Computed values

H elimination from adsorbed cyclo[CH2CH2CH2CH2CH2CH2] to cyclo[CH2CH2CH2CH2CH2CH]* and H* on the tetragonal MoSi2(110) surface terminated by both Mo and Si was studied in harmonic transition-state theory on rev-vdW-DF2 (remark: this method missed its lab check on barriers), where its log10 of the forward rate coefficient in s⁻¹ at 200 °C equals 2.8, its log10 of the forward rate coefficient in s⁻¹ at 300 °C equals 4.5, its log10 of the forward rate coefficient in s⁻¹ at 400 °C equals 5.7, its 300 °C reverse rate constant per site at unit coverages, log10(k/s⁻¹) equals 7.2 and its log10 of the reactive sticking coefficient at 300 °C equals -5.5.
Pd substituting for Zr (Pd_{Zr}) in m-ZrO2 (charge -1, spin 1/2, about C1 symmetry, nucleus: O with 1 Pd at 1.97 Å and 2 Zr at 2.06 to 2.09 Å, 1.97 Å from the atom with the most spin) was studied in r²SCAN on HSE06 geometries (remark: in a test radical the isotropic part was over 25% off the all-electron value), where its ¹⁷O isotropic hyperfine coupling constant equals -11.0 MHz and its uniaxial hyperfine constant b of the oxygen-17 nucleus (A∥ = a + 2b) equals -3.30 MHz.
Within PBEsol on HSE06 geometries, a Sc–Mg defect pair (Sc_{Hf}–Mg_{Hf}) in orthorhombic HfO2 in Pca21 (charge 0, spin 1/2, about C1 symmetry, nucleus: O with 3 Hf at 2.05 to 2.26 Å, 2.48 Å from the atom with the most spin) (remark: a lower, rearranged state exists; the electron may be partly the host's own; the sign means little, as η is near 1) is found to have an electric quadrupole interaction constant eQV_zz/h of O-17 of 2.12 MHz.
Within r²SCAN on HSE06 geometries, Sr substituting for Al (Sr_{Al}) in AlN (charge +2, spin 3/2, about Cs symmetry, nucleus: Al with 4 N at 1.85 to 1.94 Å, 1.94 Å from the atom with the most spin, mean of 2 alike) (remark: the ground state is unsure; the isotropic part lacks core polarization) is found to have a ²⁷Al isotropic hyperfine coupling constant of -6.77 MHz and an axial part b of the aluminum-27 hyperfine interaction (A∥ = A_iso + 2b) of 0.22 MHz.
Within harmonic transition-state theory on RPBE//rev-vdW-DF2, the reaction SiHCl3* → SiCl3* + H* on Si-terminated C54-TiSi2(111) precovered with 13.2 F per nm² (1.36 nm² cell) (remark: the surface itself rearranges; the layer rearranges into a lower form than its reference; the barrier may be too high, as the path starts above the reactants' lowest state; counts from the reactant's rearranged layer; the top may be too high, as its layer is in a higher form than the reactant's; the search may have missed a lower arrangement of the layer; may include a further rebuilding of the surface; the layer is metastable; may be too fast, as any rise to the separated fragments isn't counted; the reactant is unbound in this method, so this means little) is found to have a log10 of the forward rate coefficient in s⁻¹ at 200 °C of -16.3, a log10 of the forward rate coefficient in s⁻¹ at 300 °C of -11.3 and a log10 of the forward rate coefficient in s⁻¹ at 400 °C of -7.7.
Within RPBE//rev-vdW-DF2, the reaction Ir(C2H4)2(Cp)* → Ir(C2H4)(Cp)* + C2H4* on Ir(211) precovered with 7.7 NH per nm² (1.82 nm² cell) (remark: the barrier may be too high, as the path starts above the reactants' lowest state; DFT didn't follow the whole path) is found to have a transition-state level on the energy profile, with the gas-phase reactant as zero of 2.67 eV.
Within G0W0@ωB97X-D3(BJ)//ωB97X-D3(BJ), gaseous Sb(tBu)Cl2 (name: (tert-butyl)dichloroantimony) (remark: not checked against measurements) is found to have an IE of occupied level 2, numbered from the top with degenerate levels merged of 11.1 eV, an IE of occupied level 3, numbered from the top with degenerate levels merged of 11.3 eV, an IE of occupied level 4, numbered from the top with degenerate levels merged of 11.5 eV, an IE of occupied level 5, numbered from the top with degenerate levels merged of 12.0 eV, an IE of occupied level 6, numbered from the top with degenerate levels merged of 12.3 eV and an IE of occupied level 7, numbered from the top with degenerate levels merged of 12.4 eV.
Within HSE06, Ta substituting for Si (Ta_{Si}) in zircon-type HfSiO4 (remark: spin-orbit coupling matters here, and is left out; less sure for a partly filled d or f shell; a charge may not be stable; an unsure finite-size correction; the carriers may be the host's own; the host's gap may be too narrow; this method missed its lab check) is found to have a (-4/-5) CTL above the VBM of 6.98 eV and a (-4/-5) CTL below the CBM of 0.27 eV.
gaseous CrCp(CO)2(NO)⁻ (doublet, anion of: dicarbonyl(cyclopentadienyl)(nitrosyl)chromium) was studied in ωB97X-D3(BJ), where its angle between the Cr–Cp centroid vector and the Cr–N bond equals 122 deg.
Within r²SCAN+rVV10, hexagonal BN in P63/mmc (layered hexagonal structure, in shear on (10-10) along [-12-10], other stresses relaxed) (remark: past the first instability in r2SCAN+rVV10) is found to have a relative volume change at 24.5% shear strain of -1.2 %, a relative volume change at 28% shear strain of -1.6 %, a relative volume change at 31.5% shear strain of -2.2 %, a relative volume change at 35% shear strain of -2.7 %, a relative volume change at 38.5% shear strain of -3.8 % and a relative volume change at 42% shear strain of -5.1 %.
Ga-substituted Pbca ZrO2 (antipolar orthorhombic), Ga/(all cations) = 6.25%, compensating O vacancy site fraction = 1.56% (clamped to the polar phase's (111) plane at +2% biaxial strain, in its own lowest orientation, one quasi-random Zr30Ga2O63 cell) was studied in r²SCAN+rVV10, where its Q_Bader(Ga), mean equals 1.99 e, its Q_Bader(Zr), mean equals 2.69 e and its Q_Bader(O), mean equals -1.34 e.
hexagonal WC in P-6m2 (WC-type structure, in uniaxial strain normal to (11-20), lateral lattice held) was studied in r2SCAN, where its lowest phonon frequency at 21% tensile strain (small-supercell wavevectors, translational modes excluded, negative if imaginary) equals 2.56 THz.
A surface Si atom (bonded to 3 Co and 2 Si, and to F of the adsorbate; 0.3 Å below the adsorbate-free surface's top heavy atom; one of 2 alike) beside intact adsorbed MoF6 on adsorbate-free CoSi2(111) cut to expose an intact Si-Co-Si sandwich layer (coverage 0.91 per nm²) was studied in r²SCAN+rVV10 (remark: partly dissociated, with a bond stretched by over 18%; at best metastable, as a reacted form is lower), where its minimum Si–Co bond length equals 2.29 Å, its longest Si–Co bond length equals 2.39 Å, its interatomic distance between bonded Si atoms equals 2.48 Å and its d(Si–F_ads) equals 1.69 Å.
the reaction H2O* → OH* + H* on Si-terminated PtSi(011) (axes b < a < c) precovered with 15.8 Si per nm² (1.58 nm² cell) was studied in harmonic transition-state theory on rev-vdW-DF2 (remark: this method missed its lab check on clean surfaces' barriers; the surface itself rearranges; the layer rearranges into a lower form than its reference; an adsorbed state may be short-lived; the search may have missed a lower arrangement of the layer), where its 300 °C reverse rate constant per site at unit coverages, log10(k/s⁻¹) equals -3.0.
Within r2SCAN, Sb substituting for Zn (Sb_{Zn}) in orthorhombic ordered Mg0.5Zn0.5O in Pmc21 (an ordered alloy) is found to have a Q_Bader(Sb), q = +3 of 2.93 e and a Q_Bader(Sb), q = +1 of 1.90 e.
A Ga atom (bonded to 5 O; 3.34 Å from the defect) at an O vacancy holding one H (charge -1; as H on metal; the missing O was bonded to 2 In and 1 Ga; nearest metals Ga at 1.6 Å, In at 2.4 Å, In at 2.5 Å, Ga at 3.2 Å and Ga at 3.4 Å) in amorphous ternary oxide containing indium and gallium in a mole ratio of 1 to 2 was studied in r2SCAN (remark: such values missed their lab check; a learned potential made the glass; metals trap two of the electrons, and in HSE06 such forms are almost never as stable as charge +1; includes a lasting rearrangement of the glass), where its C_Q (e²qQ/h) of ⁷¹Ga equals 19.9 MHz and its electric-field-gradient (EFG) asymmetry η equals 0.85.
Within r²SCAN with a full core hole, an O atom (neighbours Zn at 1.92 Å (which has 4 O), Zn at 1.94 Å (4 O), Zn at 1.96 Å (4 O), Zn at 2.02 Å (4 O)) in amorphous ternary oxide containing indium and zinc in a mole ratio of 1 to 5 (defect-free, quenched sample 2, 1 eV broadening, energy scale calibrated to ZnO's measured peak) (remark: such values missed their lab check; a learned potential made the glass) is found to have an O K-edge absorption onset at a cross section of 0.25 Mb of 532.25 eV, an E_centroid (O K-edge XAS, 528–548 eV) of 538.55 eV, a position of the 1st of 2 absorption peaks at the O K edge of 534.6 eV and a position of the 2nd of 2 oxygen K-edge absorption peaks of 537.0 eV.
Within LAK on r²SCAN geometries, an O atom (bonded to 3 In; to 4 In without the defect; 2.97 Å from the defect) at interstitial H (charge -1; as a hydroxyl; nearest metals In at 2.7 Å, In at 2.7 Å, In at 2.9 Å, In at 3.3 Å and In at 3.3 Å) in amorphous ternary oxide containing indium and zinc in a mole ratio of 5 to 1 (remark: such values missed their lab check; a learned potential made the glass; metals trap two of the electrons, and in HSE06 such forms are almost never as stable as charge +1; includes a lasting rearrangement of the glass) is found to have an oxygen-17 quadrupolar coupling C_Q of 2.09 MHz.
Within HSE06, substitutional Sc (Sc_{C}) in cubic diamond (C) (charge 0, spin 1/2, about Cs symmetry, nucleus: C with 4 C at 1.49 to 1.58 Å and 1 Sc at 2.45 Å, 1.49 Å from the atom with the most spin, mean of 4 alike) is found to have a ¹³C hyperfine A-tensor eigenvalue closest to zero of -10.1 MHz, a principal ¹³C hyperfine coupling constant of intermediate magnitude of -13.6 MHz, a largest-magnitude principal component of the carbon-13 HFC tensor of -14.9 MHz and a core-polarization correction to the ¹³C Fermi-contact hyperfine coupling of 0.80 MHz.
Within r²SCAN ΔSCF, an In atom (with a share of the trapped electrons; neighbours O at 2.15, 2.17, 2.35 and 2.47 Å; nearest metal Zn at 2.82 Å; 6.72 Å from the defect) at interstitial H (charge -1; as a hydroxyl; nearest metals Zn at 2.5 Å, In at 2.5 Å, Zn at 2.5 Å, In at 2.9 Å and Zn at 3.1 Å) in amorphous ternary oxide containing indium and zinc in a mole ratio of 2 to 1 (remark: not checked against measurements; a learned potential made the glass; it may ionize in a larger cell; metals trap two of the electrons, and in HSE06 such forms are almost never as stable as charge +1; without the cell's charged background, about 0.2 eV higher per unit of positive charge) is found to have an E_B(In 3d) − ⟨E_B(In 3d, defect-free film)⟩ of -0.68 eV.
The reaction Mg(Me2amd)* + F* → Mg vacancy + MgF(Me2amd)(g) (Me2amd = N,N'-dimethylacetamidinate) at a top Mg atom (originally bonded to 5 F) on MgF2(110) slab (1.58 nm² cell) was studied in ωB97M-V//r²SCAN+rVV10 (remark: not checked against measurements), where its ΔE_des of the etch product equals 5.56 eV.
Within r2SCAN, a near-interface Ga dangling bond (three N neighbours) with an extra Cl, SiO2 on polar-face GaN (0.6 Å into the GaN from interface 1, the Ga face, (0001), of GaN against SiO2) (remark: one site in one model; one charge is only metastable; a lower structure may be missing; the passivant also bonds to other atoms; the same calculation in HSE06 missed its lab check) is found to have an E(+2/+1) − E_V, with E_V of GaN of -0.74 eV.
Within PBEsol on HSE06 geometries, a P-vacancy complex (v_{Ge}–P_{Ge}) in Ge (at the measured lattice, charge -2, spin 1/2, about Cs symmetry, nucleus: Ge with 4 Ge at 2.46 to 2.51 Å, 4.43 Å from the atom with the most spin, mean of 2 alike) (remark: probably depends on the cell's size; sensitive to the k-mesh; the isotropic part lacks core polarization) is found to have an a_iso(⁷³Ge) of -6.30 MHz and a ⁷³Ge axial hyperfine parameter b (defined by A∥ = a + 2b) of -0.84 MHz.
Al diffusion along the Σ19 (116)[1-10] symmetric tilt grain boundary in bcc Mo was studied in r2SCAN (remark: this method missed its lab check), where its energy of Al in the substitutional position above its ground-state configuration there equals 0.00 eV, its excess energy of the Al_Mo–V_Mo defect complex over the most favorable Al state there equals 0.80 eV and its excess energy of interstitial or interstitialcy Al over the most favorable Al state there equals 0.30 eV.
Within RPBE//rev-vdW-DF2, the reaction CoCp(CO)2* → Co(cyclo[CCHCHCHCH])(CO)2* + H* on Co/Si-terminated CoSi(100) precovered with 5.1 CH3 per nm² (1.56 nm² cell) is found to have a transition-state level on the energy profile, with the gas-phase reactant as zero of 0.66 eV and a transition-state energy relative to that on the clean surface, both referenced to the gas phase of 1.12 eV.
Within LAK on r²SCAN geometries, an O atom (bonded to 3 Ga; 3.76 Å from the defect) at an O vacancy holding one H (charge +1; as H on metal; the missing O was bonded to 1 Ga and 2 Zn; nearest metals Zn at 2.0 Å, Ga at 2.1 Å, Zn at 2.3 Å, Ga at 2.9 Å and Ga at 3.2 Å) in amorphous ternary oxide containing gallium and zinc in a mole ratio of 1 to 1 (remark: such values missed their lab check; a learned potential made the glass; the sign means little, as η is near 1) is found to have an oxygen-17 quadrupolar coupling C_Q of -3.95 MHz.
Within r2SCAN, Na substituting for Al (Na_{Al}) in trigonal Ni2Al3 in P-3m1 (the lowest of the inequivalent sites) is found to have a Bader charge on Na of 0.73 e, a local magnetic moment on Na of 0 Bohr magnetons, an Ω_rel of 7.4 Å³, a minimum Na-Ni distance of 2.52 Å and a minimum Na-Al distance of 2.76 Å.
Mo(CO)6 adsorption on Si(100)-2×1 with a single F on each atom of every dimer (coverage 0.85 per nm², intact) was studied in r²SCAN+rVV10, where its sum of the net atomic Bader charges over the adsorbate equals 0.01 e and its shift in the local vacuum level above the surface upon adsorption equals -0.36 eV.
Within rev-vdW-DF2, the reaction Al(C2H5)2(EtCp)* → Al(C2H5)(EtCp)* + C2H5* on Al/Ru-terminated RuAl(110) (remark: this method puts whole depositions too far uphill; an adsorbate's ring lies on the surface, and has nearly left its metal) is found to have an energy of reaction with all species adsorbed separately of -0.24 eV.
Hf substituting for Mg (Hf_{Mg}) in MgO (net spin 1 μB at charge +1 and 2 μB at charge 0) was studied in DD-r²SCAN, where its configuration-coordinate difference ΔQ between the q = +1 and q = 0 equilibrium geometries equals 1.31 amu^½ Å and its largest shift in atomic position between the relaxed +1 and 0 charge states equals 0.11 Å.
A Si atom (in F3Si; bonded to 3 F, and to Ge of the surface) of reacted SiF4 (split into F3Si (on Ge) and F (on Si)) on pristine Si0.5Ge0.5(100) with buckled dimers in a p(2×2) arrangement (coverage 0.82 per nm²) was studied in r²SCAN ΔSCF on r²SCAN+rVV10 geometries (remark: its lab check passed, but had no case like this; one random arrangement of the alloy; other products may be lower), where its Si 2p3/2 binding energy (referenced to the vacuum level of the adsorbate-free surface, calibrated to one measured line) equals 107.84 eV, its Si 2p3/2 relative binding energy (substrate line set to zero) equals 3.63 eV, its initial-state contribution to the Si 2p3/2 core-level shift relative to the substrate peak equals 1.82 eV and its final-state contribution to the Si 2p3/2 core-level shift relative to the substrate peak equals 1.81 eV.
Within HSE06 on r²SCAN geometries, an O atom (neighbours Ga at 1.89 Å (which has 3 O), Zn at 2.01 Å (4 O), Zn at 2.03 Å (4 O), Zn at 2.03 Å (4 O); 3.18 Å from the defect) at an O vacancy holding one H (charge 0; as H on metal; the missing O was bonded to 2 Ga and 1 Zn; nearest metals Ga at 1.8 Å, Ga at 1.8 Å, Zn at 1.9 Å, Zn at 3.3 Å and Zn at 3.4 Å) in amorphous ternary oxide containing gallium and zinc in a mole ratio of 1 to 5 (remark: not checked against measurements; a learned potential made the glass; it may ionize in a larger cell; this form is never the stable one in HSE06) is found to have an A_iso(¹⁷O) of -48.6 MHz, a smallest-magnitude principal value of the ¹⁷O hyperfine tensor of -37.2 MHz, an intermediate-magnitude principal value of the ¹⁷O hyperfine tensor of -37.8 MHz and a ¹⁷O hyperfine principal value (largest in magnitude) of -70.7 MHz.